{"compound": "Mo(110)-(2×1)-O (θ = 1/2, 3-fold hollow sites)", "system": "surface Mo atom (bonded to H, O and 10 Mo, and to C of the adsorbate; 1.1 Å below the adsorbate-free surface's top heavy atom) beside reacted imidazole (split into C3H3N2 (on Mo) and H (on Mo)), θ = 0.89 nm⁻²", "method": "r2SCAN ΔSCF on r2SCAN+rVV10 geometries", "remark": "its lab check passed, but had no case like this; other products may be lower", "molybdenum 3d5/2 electron binding energy below the Fermi level after calibration against a single experimental peak [eV]": 228.04, "Mo 3d5/2 binding energy shift relative to the substrate peak [eV]": 0.15, "initial-state component of the Mo 3d5/2 binding energy shift with respect to the substrate line [eV]": 0.19, "final-state (screening) contribution to the Mo 3d5/2 binding energy shift from the substrate line [eV]": -0.04}